According to r²SCAN ΔSCF, an In atom (with a share of the trapped electrons; neighbours O at 2.19, 2.19 and 2.23 Å; H at 2.33 Å; nearest metal In at 3.02 Å; 2.1 Å from the defect) at an O vacancy holding one H (charge -1; as H on metal; the missing O was bonded to 2 In, 1 Ga and 1 Zn; nearest metals Zn at 1.9 Å, Ga at 2.0 Å, In at 2.1 Å, In at 2.4 Å and Ga at 3.4 Å) in non-crystalline In–Ga–Zn oxide with [In]:[Ga]:[Zn] = 3:1:2 (remark: not checked against measurements; a learned potential made the glass; it may ionize in a larger cell; metals trap two of the electrons, and in HSE06 such forms are almost never as stable as charge +1; without the cell's charged background, about 0.2 eV higher per unit of positive charge) has a core-level In 3d binding-energy shift (relative to its element's mean in the defect-free film) of -0.40 eV. At the r²SCAN ΔSCF level, the nearest metal to an H on metal at an O vacancy holding one H (charge +1) in amorphous InGaZnO4 of low density (5.24 g/cm³) (remark: not checked against measurements; a learned potential made the glass; without the cell's charged background, about 0.2 eV higher per unit of positive charge; some sites include a lasting rearrangement of the glass) shows a core-level In 3d binding-energy shift (relative to its element's mean in the defect-free film, mean over 4 sites where that is In) of 0.13 eV, a core-level In 3d binding-energy shift (relative to its element's mean in the defect-free film, lowest of 4 sites where that is In) of -0.05 eV and a core-level In 3d binding-energy shift (relative to its element's mean in the defect-free film, highest of 4 sites where that is In) of 0.41 eV. At the HSE06 ΔSCF on r²SCAN geometries level, an In atom (with a share of the trapped electrons; neighbours O at 2.11, 2.11, 2.35 and 2.43 Å; nearest metal Ga at 2.74 Å; 2.82 Å from the defect) at interstitial H (charge -1; as a hydroxyl; nearest metals In at 2.5 Å, In at 2.7 Å, Zn at 2.7 Å, In at 2.8 Å and Ga at 3.0 Å) in non-crystalline In–Ga–Zn oxide with [In]:[Ga]:[Zn] = 2:1:1 (remark: not checked against measurements; a learned potential made the glass; metals trap two of the electrons, and in HSE06 such forms are almost never as stable as charge +1; includes a lasting rearrangement of the glass; without the cell's charged background, about 0.2 eV higher per unit of positive charge) shows a core-level In 3d binding-energy shift (relative to its element's mean in the defect-free film) of 0.00 eV. At the r²SCAN ΔSCF level, an In atom (with a share of the trapped electrons; neighbours O at 2.08, 2.15, 2.24 and 2.64 Å; nearest metal Ga at 2.57 Å; 3.81 Å from the defect) at interstitial H (charge -1; as a hydroxyl; nearest metals Zn at 2.4 Å, Zn at 2.5 Å, Zn at 2.8 Å, In at 2.9 Å and Ga at 2.9 Å) in non-crystalline In–Ga–Zn oxide with [In]:[Ga]:[Zn] = 1:3:2 (remark: not checked against measurements; a learned potential made the glass; metals trap two of the electrons, and in HSE06 such forms are almost never as stable as charge +1; without the cell's charged background, about 0.2 eV higher per unit of positive charge) shows a core-level In 3d binding-energy shift (relative to its element's mean in the defect-free film) of -0.24 eV. At the LAK ΔSCF on r²SCAN geometries level, an In atom (with a share of the trapped electrons; neighbours O at 2.12, 2.17, 2.33, 2.38 and 2.53 Å; nearest metal Zn at 2.70 Å; 2.52 Å from the defect) at interstitial H (charge -1; as a hydroxyl; nearest metals Ga at 2.3 Å, Ga at 2.4 Å, Ga at 2.5 Å, In at 2.5 Å and In at 2.8 Å) in non-crystalline In–Ga–Zn oxide with [In]:[Ga]:[Zn] = 2:3:1 (remark: not checked against measurements; a learned potential made the glass; it may ionize in a larger cell; metals trap two of the electrons, and in HSE06 such forms are almost never as stable as charge +1; without the cell's charged background, about 0.2 eV higher per unit of positive charge) shows a core-level In 3d binding-energy shift (relative to its element's mean in the defect-free film) of -1.18 eV. At the r²SCAN ΔSCF level, an In atom (with a share of the trapped electrons; neighbours O at 2.19, 2.22, 2.26 and 2.26 Å; nearest metal Zn at 2.78 Å; 1.53 Å from the defect) at an O vacancy (charge 0; the missing O was bonded to 3 In and 2 Zn; nearest metals In at 1.5 Å, Zn at 2.2 Å, Zn at 2.3 Å, In at 2.6 Å and In at 2.6 Å) in amorphous indium-zinc oxide (1:5 In:Zn) (remark: not checked against measurements; a learned potential made the glass) shows a core-level In 3d binding-energy shift (relative to its element's mean in the defect-free film) of -0.49 eV. According to r²SCAN ΔSCF, an In atom (with a share of the trapped electrons; neighbours O at 2.07, 2.12, 2.17 and 2.50 Å; nearest metal In at 2.89 Å; 1.9 Å from the defect) at an O vacancy holding one H (charge -1; as H on metal; the missing O was bonded to 3 In; nearest metals In at 1.4 Å, In at 1.9 Å, In at 2.3 Å, In at 3.1 Å and In at 3.8 Å) in amorphous In2O3 (remark: not checked against measurements; a learned potential made the glass; metals trap two of the electrons, and in HSE06 such forms are almost never as stable as charge +1; without the cell's charged background, about 0.2 eV higher per unit of positive charge) has a core-level In 3d binding-energy shift (relative to its element's mean in the defect-free film) of -0.37 eV. According to LAK ΔSCF on r²SCAN geometries, an In atom (with a share of the trapped electrons; neighbours O at 2.15, 2.17, 2.28 and 2.40 Å; nearest metal In at 2.83 Å; 1.9 Å from the defect) at an O vacancy (charge 0; the missing O was bonded to 3 In; nearest metals In at 1.8 Å, In at 1.9 Å, In at 2.7 Å, Zn at 3.0 Å and Zn at 3.3 Å) in amorphous indium-zinc oxide (1:1 In:Zn) (remark: not checked against measurements; a learned potential made the glass) has a core-level In 3d binding-energy shift (relative to its element's mean in the defect-free film) of 0.20 eV. According to r²SCAN ΔSCF on HSE06 geometries, an In atom (bonded to 2 O at 2.05 to 2.10 Å and 2 As at 2.61 to 2.62 Å; 0.7 Å into the InAs from the interface) in a stack of Al$_2$O$_3$/In-terminated InAs(001) (remark: atoms' shifts narrowly missed their lab check; one small model of the interface) has a core-level In 3d binding-energy shift (relative to the mean line inside the InAs) of 0.10 eV. At the r²SCAN ΔSCF level, an In atom (neighbours O at 2.02, 2.08, 2.13, 2.14 and 2.28 Å; nearest metal Zn at 3.03 Å; 2.6 Å from the defect) at an O vacancy (charge +2; the missing O was bonded to 4 In; nearest metals In at 2.3 Å, In at 2.5 Å, In at 2.6 Å, In at 2.7 Å and Zn at 3.2 Å) in amorphous indium-zinc oxide (5:1 In:Zn) (remark: not checked against measurements; a learned potential made the glass; without the cell's charged background, about 0.2 eV higher per unit of positive charge) shows a core-level In 3d binding-energy shift (relative to its element's mean in the defect-free film) of -0.08 eV. According to LAK ΔSCF on r²SCAN geometries, an In atom (neighbours O at 2.09, 2.11, 2.12, 2.15 and 2.17 Å; nearest metal Zn at 3.07 Å; 3.59 Å from the defect) at interstitial H (charge +1; as a hydroxyl; nearest metals Zn at 2.3 Å, In at 2.6 Å, In at 2.6 Å, Zn at 2.6 Å and In at 3.0 Å) in amorphous In-Ga-Zn oxide (In:Ga:Zn = 4:2:3) (remark: not checked against measurements; a learned potential made the glass; the structure isn't a minimum in HSE06; includes a lasting rearrangement of the glass; without the cell's charged background, about 0.2 eV higher per unit of positive charge) has a core-level In 3d binding-energy shift (relative to its element's mean in the defect-free film) of -0.15 eV. According to r²SCAN ΔSCF, the metal atom (of those within 4 Å) whose 1s level changes most at interstitial H (charge +1) in amorphous In-Ga-Zn oxide (In:Ga:Zn = 10:1:1) (remark: not checked against measurements; a learned potential made the glass; without the cell's charged background, about 0.2 eV higher per unit of positive charge; some sites aren't minima in HSE06; some sites include a lasting rearrangement of the glass) has a core-level In 3d binding-energy shift (relative to its element's mean in the defect-free film, mean over 10 sites where that is In) of 0.18 eV, a core-level In 3d binding-energy shift (relative to its element's mean in the defect-free film, lowest of 10 sites where that is In) of -0.30 eV, a core-level In 3d binding-energy shift (relative to its element's mean in the defect-free film, highest of 10 sites where that is In) of 0.57 eV, a core-level In 3d binding-energy shift (relative to its element's mean in the defect-free film, mean over the 3 sites where it's bonded to 5 O) of 0.34 eV and a core-level In 3d binding-energy shift (relative to its element's mean in the defect-free film, mean over the 6 sites where it's bonded to 6 O) of 0.10 eV.